DFT results

- CoTi2N2 [P4/nmm]: DFT-r2SCAN heat of formation -1.49 eV atom⁻¹
- TbMoFe11 [Imm2]: DFT-r2SCAN heat of formation 0.05 eV atom⁻¹
- BaLa3As3S [P42/mcm]: DFT-r2SCAN heat of formation -1.95 eV atom⁻¹
- SrZn2O(TeO3)2 [R32]: DFT-r2SCAN heat of formation -1.61 eV atom⁻¹
- BiMo2O7(O3) [P21/m]: r²SCAN+rVV10 heat of formation -1.48 eV atom⁻¹
- V3Se4S2 [P-6m2, hexagonal]: r²SCAN+rVV10 heat of formation -0.90 eV atom⁻¹
- Mn3Nb4Ge [Im-3m, cubic], spin-restricted: DFT-r2SCAN heat of formation 0.12 eV atom⁻¹
- RbTiCdAs2 [Cmmm]: DFT-r2SCAN heat of formation -0.66 eV atom⁻¹
- In2Se3 [Cc, monoclinic], spin-restricted: r²SCAN+rVV10 heat of formation -0.67 eV atom⁻¹ [experiment: In2Se3 (hexagonal): formation enthalpy -343 kJ/mol]
- AgV2La [Cmmm, orthorhombic]: DFT-r2SCAN heat of formation 0.13 eV atom⁻¹
- MoTiCoS6 [Pm, monoclinic]: r²SCAN+rVV10 heat of formation -0.95 eV atom⁻¹
- VSbO4 [I41md, tetragonal]: r²SCANh heat of formation -2.16 eV atom⁻¹